Computed values

Compound & Symmetry & System & Functional & Spin density integrated over the atom's Voronoi cell [electrons] \\
\hline
diamond cubic Si & Fd3̄m, #227 & complex of the Mn interstitial and a B substitutional, charge +1, spin 5/2, about C3v symmetry, nucleus: Si with 4 Si at 2.35 to 2.36 Å, 4.84 Å from the atom with the most spin, mean of 3 alike & r2SCAN on HSE06 geometries & 0.027 \\